Task: estimate the r²SCAN+rVV10 result for a free-standing (011) film of 8 cation layers cut from polar orthorhombic (Pca21) Hf0.5Zr0.5O2 (polar axis c, Hf and Zr in alternate planes, with 3 HCl taken up on each face per 37 Å² cell) (remark: not checked against measurements; it may have no barrier to the lower form; only metastable).
Answer: CN_eff (cation layer 7 from the polarization's positive face) 6.4 and CN_eff (cation layer 8 from the polarization's positive face) 6.1